| formula | case | functional | result |
|---|---|---|---|
| the second transition state in the aqueous cleavage of the Ge-O bond of Ge(OH)3-OGe(OH)3 (a cluster model of GeO2) by H3PO4 | 4 further explicit waters, etchant at 1 mol/L, associative path; at this point: H transfer | B3LYP-D4/C-PCM | d(Ge–O) for the bond to the leaving group 1.998 angstrom; magnitude of the imaginary vibrational frequency 446 cm-1 |
| second intermediate state on the reaction path for Ge–O bond rupture by H3PO4 in water-solvated Ge(OH)3-OGe(OH)3 (cluster model for GeO2) | 1 further explicit water, etchant at 1 mol/L, associative path; at this point: adduct | B3LYP-D4/C-PCM | d(Ge–O) for the bond to the leaving group 1.775 angstrom |